1. Hf₃CN [C2/m], (001) surface: r²SCAN surface energy γ 2.36 J/m²
2. KGa₃Al₂SnP₆ [P6₃mc], (112̄3) surface: r²SCAN (remark: may be polar) surface energy γ 0.91 J/m²
3. WMo₆ [R3̄m], (0001) surface: r²SCAN+D4 surface energy γ 3.56 J/m²
4. TlPbF3 [Pnma], (100) surface: r²SCAN+rVV10 surface energy γ 0.20 J/m²
5. La₃Ga₅O₁₂ [Pm], (120) surface: r²SCAN surface energy γ 1.14 J/m²
6. 3R-MoS₂ [R3m], (112̄0) surface: r²SCAN+D4 surface energy γ 2.09 J/m²
7. Ti2NbC2N [P63/mmc], (10-12) surface: GGA-PBEsol surface energy γ 2.82 J/m²
8. MgSi2C2 [R-3m], (0001) surface: r²SCAN (remark: may be polar) surface energy γ 2.29 J/m²
9. ordered Mg₀.₁₂₅Zn₀.₈₇₅Te [F4̄3m], (100) surface: r²SCAN+rVV10 surface energy γ 0.54 J/m²
10. HfPd2Au3 [C2/m], (010) surface: r²SCAN surface energy γ 1.39 J/m²
11. LuTaP₂ [P6₃/mmc], (101̄3) surface: r²SCAN surface energy γ 1.46 J/m²
12. LiTaI6 [R-3], (2-1-13) surface: r²SCAN+rVV10 surface energy γ 0.21 J/m²
13. ordered Cs₂Hg₀.₅Cd₀.₅Sn [P1̄], (101) surface: r²SCAN+rVV10 surface energy γ 0.25 J/m²
14. CuF₂ [P4₂/mnm], (310) surface: r²SCAN surface energy γ 0.31 J/m²
15. FeNi₂Pt [P4₂/mmc], (111) surface: r²SCAN surface energy γ 2.22 J/m²
16. cubic SnO₂ [Pa3̄], (201) surface: r²SCAN surface energy γ 1.49 J/m²